r2SCAN molecular dynamics predicts that one impact of a neutral 50 eV Ar atom on reconstructed F-terminated a-SiO2 surface (polar angle 30° from the surface normal, flight line 1.24 Å from O 2.6 Å down from the top and 1.90 Å from Si 4.0 Å down from the top, slab temperature 0 K) (remark: not checked against measurements; the slab is thin for this impact; one trajectory, not a mean; a learned potential made the glass) has a kinetic energy of the transmitted Ar of 26.53 eV, a share of its energy that the transmitted Ar keeps of 53.1 %, an exit angle of the transmitted Ar (from the normal) of 24 degrees and a scattering angle of the transmitted Ar (from its incident direction) of 34 degrees.